Q: What does r2SCAN give for Ir2RhSc4 (R-3m)?
A: The electrons per atom (filled shells, Sc 3d) is 1.8, the band centre from the Fermi level (filled shells, Sc 3d) is -2.27 eV, the electrons per atom (filled shells, Rh 4d) is 8.5, the band centre from the Fermi level (filled shells, Rh 4d) is -2.55 eV, the electrons per atom (filled shells, Ir 5d) is 8.2 and the band centre from the Fermi level (filled shells, Ir 5d) is -2.79 eV.